DFT results

PBEsol on HSE06 geometries predicts that the Si(La)-Hᵢ complex in A-type lanthanum oxide (charge +1, spin 1/2, about C1 symmetry, nucleus: La with 7 O at 2.40 to 2.85 Å, 3.84 Å from the atom with the most spin) (remark: hardly checked against measurements for such a metal; this charge is never the stable one; probably depends on the cell's size; the orbital term is left out, and may be large; the isotropic part lacks core polarization) has an isotropic ¹³⁹La hyperfine coupling a of 39.3 MHz and an axial ¹³⁹La hyperfine coupling b (A∥ = a + 2b) of 10.7 MHz.